Computed values

| compound | symmetry | method | result |
|---|---|---|---|
| Nb3GaC | Pm-3m | r2SCAN | shear modulus 7 GPa; Young's modulus 20 GPa |
| Cr (110)/TaN-terminated ε-TaN-type TaN (0001) | - | r2SCAN+rVV10 | work of separation 3.56 J/m²; work of adhesion (at most twice the metal's surface energy) 3.56 J/m²; contact angle 82.2 degrees; spacing 1.74 Å |